First-principles data

| formula | case | functional | remark | d$_{TS}$(H–O) of the bond formed in the reaction [Å] | d$_{TS}$(Ge–Si) of the bond formed in the reaction [Å] | Ge–H separation at the saddle point for the bond that breaks [Å] | O–Si separation at the saddle point for the bond that breaks [Å] | lower bound on ν$_{imag}$ of the transition state [cm-1] |
|---|---|---|---|---|---|---|---|---|
| model SiOCH: methylated a-SiO$_2$, 2.8 Si-CH$_3$ nm⁻², 1.4 OH nm⁻² | reaction GeH4 → GeH3* + H* (with the H going to the surface's O, opening one of the surface's Si-O bonds), surface cell area 1.45 nm² | r2SCAN+rVV10 | one patch of a glass that a learned potential made; the slab may have a lower form | 1.01 | 2.83 | 2.17 | 1.92 | 230 |